Calculated properties

PBEsol run on Hf5SiN8 in R-3m, No. 166 finished: average electron effective mass = 0.33 m0
PBEsol run on ZrSiO4 in C2, No. 5, external pressure of 4 GPa finished: average electron effective mass = 1.61 m0